Simulation summary

Compound; System; Theory; Shortest Fe–C distance [angstrom]
gaseous Fe(CO)5⁻; doublet, in loosely held pieces, anion of: pentacarbonyliron; ωB97X-D3(BJ); 1.769